At the transition-state theory on HSE06-D3(BJ)//r2SCAN+rVV10 level, bis(acetylacetonato)dioxomolybdenum adsorbed on a-MoO$_{3}$ with 4.1 OH/nm² (Mo native oxide model) (slab cell with a surface area of 1.46 nm²) (remark: not checked against measurements; one patch of a glass that a learned potential made) shows a k$_{B}$ T² d ln k$_{des}$/dT for molecular desorption at 250 °C of 1.60 eV, a log10(k$_{des}$/s⁻¹) for molecular desorption at 150 °C of 0.1, a log10(k$_{des}$/s⁻¹) for molecular desorption at 250 °C of 3.8, a log10(k$_{des}$/s⁻¹) for molecular desorption at 350 °C of 6.2 and a log10(k$_{des}$/s⁻¹) for molecular desorption at 450 °C of 8.0.
At the HSE06-D3(BJ)//r2SCAN+rVV10 level, the reaction SiCl3CH3(g) → SiCl2CH3* + Cl* (dissociative adsorption; SiCl2CH3 goes to the C atom and Cl to the Si atom) at an atom of a step's edge and the lower terrace's nearest (bare C and bare Si) on otherwise H-covered 4H-SiC(0001) with bilayer steps (2.62 nm² cell) (remark: not checked against measurements) shows a precursor-state adsorption energy before reaction (negative = bound) of -0.87 eV and a product energy referenced to the separated reactants of -2.79 eV.
At the ωB97M-V with measured sublimation enthalpies and rev-vdW-DF2's formation energy of the solid level, the reaction 13/3 Al(C2H5)3(g) + TiBr4(g) → Al3Ti(s) + 4/3 AlBr3(g) + 13 C2H4(g) + 13/2 H2(g) (remark: this method missed its lab check) shows a reaction enthalpy ΔH at T = 298 K of 8.87 eV.
According to binary-encounter-Bethe (BEB) theory on Hartree-Fock orbitals with an ωB97M-V threshold, gaseous HOCl (name: hypochlorous acid) has a peak total electron-impact ionisation cross-section of 4.92 Å².
At the r2SCAN meta-GGA level, a free-standing 0.44 nm diameter [110] nanowire of Rh (space group Fm$\bar{3}$m, #225) (3 atoms per unit cell) (remark: the relaxation wasn't fully converged; magnetic here, unlike the bulk, perhaps spuriously) shows a g(E$_{F}$), electronic density of states per atom at the Fermi level of 1.25 states/(eV atom).
According to r2SCAN with semicore states, an O atom (bonded to 2 In, 1 Ga and 1 Zn at 1.97 to 2.27 Å) in amorphous InGaZnO$_{4}$ quenched at 3 K/ps (quenched sample no. 1, free of defects) (remark: such values missed their lab check; a learned potential made the glass) has a ¹⁷O quadrupolar coupling constant C_Q of -1.82 MHz.
At the HSE06 hybrid DFT level, molybdenum at an interstitial site in baddeleyite-type HfO$_{2}$ (charge +3, spin 1/2, about C1 symmetry, nucleus: Mo with 7 O at 2.03 to 2.29 Å and 1 Hf at 2.50 Å, part of the defect and with the most spin) shows a spin-up minus spin-down electron count in the atom's Voronoi cell of 0.709 electrons, a s-projected spin magnetization within the atom's PAW sphere of 0.004 electrons, a PAW-sphere p spin population of the atom of 0.004 electrons and an atomic d spin population ρ$_{d}$ (PAW sphere) of 0.616 electrons.
At the r2SCAN+rVV10 level, monoclinic (P21/c) ZrO2 with Gd on 12.5% of the cation sites and compensating vacancies on 3.12% of the O sites (clamped to the polar phase's (001) plane at -2% biaxial strain, in its own lowest orientation, one quasi-random Zr28Gd4O62 cell) shows a cell volume per cation of 34.88 Å^3 and an average in-plane stress (positive = tensile, negative = compressive) of -8.5 GPa.
According to harmonic transition-state theory on RPBE//rev-vdW-DF2, the elementary step cyclo[CH$_{2}$CH$_{2}$CH$_{2}$CH$_{2}$CH]* → cyclo[CH$_{2}$CH$_{2}$CH$_{2}$CHCH]* + H* on the Ni(111) surface has a log10 of the forward rate constant in s⁻¹ at 200 °C of 11.7, a log10 of the forward rate constant in s⁻¹ at 300 °C of 11.9, a log10 of the forward rate constant in s⁻¹ at 400 °C of 12.1 and a log10 of the reverse rate coefficient in s⁻¹ per surface site at 300 °C, for unit coverages of the reacting species of 7.7.
According to r2SCAN+rVV10, the reaction O-H* + MoO2Br2 → O-MoO2Br* + HBr on model SiOCH: methylated a-SiO$_{2}$, 2.8 Si-CH$_{3}$ nm⁻², 1.4 OH nm⁻² (slab cell with a surface area of 1.45 nm²) (remark: one patch of a glass that a learned potential made; the slab may have a lower form) has a H–Br separation at the saddle point for the bond that forms of 1.58 Å, a Mo–O separation at the saddle point for the bond that forms of 1.99 Å, an O–H separation at the saddle point for the bond that breaks of 1.34 Å, a Mo–Br separation at the saddle point for the bond that breaks of 2.99 Å, a lower bound for the imaginary normal-mode frequency of the first-order saddle point of 442 cm-1 and a ΔZPE‡ relative to the separated reactants of -0.12 eV.
According to r2SCAN with semicore states, an In atom (bonded to 6 O at 2.09 to 2.54 Å) in amorphous In-Ga-Zn oxide (In:Ga:Zn = 3:1:1) (defect-free, quenched sample 3) (remark: such values missed their lab check, which had only other elements; a learned potential made the glass) has a C_Q(¹¹⁵In) of -236 MHz.
At the HSE06 ΔSCF on r2SCAN geometries level, a random atom in amorphous In-Zn oxide (In:Zn = 1:1) (defect-free) (remark: not checked against measurements; a learned potential made the glass) shows a mean shift in O 1s core-electron binding energy (ΔCEBE) across 32 sites, measured from the oxygen average in the defect-free film of -0.03 eV, a minimum ΔE$_{B}$(O 1s) over 32 sites, referenced to the mean for O in the defect-free film of -0.39 eV, a highest O 1s core-level shift among 32 sites, relative to the mean O 1s binding energy of the defect-free film of 0.51 eV, a 1σ width of the O 1s core-level shift (CLS) distribution for 32 sites of 0.29 eV, a chemical shift of the O 1s binding energy with respect to its average in the defect-free film, averaged over the 10 O atoms bound to 2 In and 2 Zn of 0.16 eV and a chemical shift of the O 1s binding energy with respect to its average in the defect-free film, averaged over the 9 O atoms bound to 3 In and 1 Zn of -0.12 eV.
According to RPBE + Boltzmann transport with electron-phonon scattering, half-Heusler MgAuSn (space group F-43m) (remark: the same calculation in r2SCAN missed its lab check on Hall coefficients for a constant mean free path) has a weak-field ordinary Hall coefficient at 295 K of 2.98 ×10⁻¹⁰ m³/C and a 295 K carrier Hall mobility (phonon scattering only) of 32 cm²/(V s).
According to PBE0-D3(BJ) on r2SCAN+rVV10 geometries, the reaction Si-C + NH3 → Si-NH2 + H-C of one molecule with one Si-C bond in hydrogenated amorphous silicon carbonitride (a-SiCN:H, 39 at.% H, Si$_{36}$N$_{22}$C$_{28}$H$_{54}$ cell) (3-bond average, typical sites) (remark: the same calculation in r2SCAN+rVV10 missed its lab check on reaction energies; the glass is a bond-switching model) has a reaction energy relative to the gas-phase molecule and the pristine glass (negative = exothermic) of 1.46 eV.
At the HSE06 on r2SCAN geometries level, an O atom (bonded to 2 Ga and 1 Zn; 1.90 Å from the defect) at interstitial H (charge +1; as a hydroxyl; nearest metals Ga at 2.5 Å, Zn at 2.6 Å, Zn at 2.6 Å, Ga at 2.7 Å and In at 2.7 Å) in amorphous In-Ga-Zn-O (In:Ga:Zn = 1:1:2) (remark: such values missed their lab check; a learned potential made the glass) shows a ¹⁷O quadrupolar coupling constant C_Q of 4.82 MHz.
At the transition-state theory on ωB97M-V//r2SCAN+rVV10 level, the reaction Si-H* + Si2Cl6 → Si-Cl* + SiH(SiCl3)Cl2 on Si(100)-(2×1), with one H on each dimer atom (1.18 nm² cell, gas at 10 Pa) (remark: r2SCAN+rVV10 missed its lab check on sticking probabilities) shows an Arrhenius activation energy of the reaction from the adsorbed state at 250 °C of 1.69 eV, a log10[k(250 °C)/s⁻¹] for the adsorbed precursor state reacting of -3.6, a log10 of the backward rate constant (s⁻¹) at 250 °C of -2.4 and a log10 of the reaction probability per surface collision at 250 °C of -15.7.